Within HSE06 on r²SCAN geometries, an H atom (neighbours Zn at 1.67 Å (which has 3 O), In at 2.12 Å (4 O); nearest O at 2.61 and 2.64 Å) at interstitial H (charge -1; as H on metal; nearest metals Zn at 1.7 Å, In at 2.1 Å, Zn at 2.9 Å, In at 2.9 Å and Ga at 3.3 Å) in amorphous InGaZnO$_{4}$ with a low mass density of 4.75 g cm⁻³ (remark: such values missed their lab check, which had only other elements; a learned potential made the glass; usually not the lowest form at this charge) is found to have a C_Q (e²qQ/h) of ²H of 0.048 MHz and an asymmetry parameter of the nuclear quadrupole interaction of 0.32. A pair made of a Hf dopant on a Si site and a B dopant on a Si site (Hf$_\text{Si}$–B$_\text{Si}$) in alpha-quartz SiO$_{2}$ (charge -1, atom: O with 1 B at 1.46 Å and 1 Hf at 1.89 Å, 1.5 Å from the defect) was studied in r²SCAN ΔSCF (remark: such values missed their lab check), where its change in oxygen 1s binding energy from its perfect-crystal value equals -3.00 eV, its O 1s initial-state CLS vs. defect-free bulk equals -2.23 eV and its screening contribution to the O 1s binding-energy shift with respect to the pristine crystal equals -0.77 eV.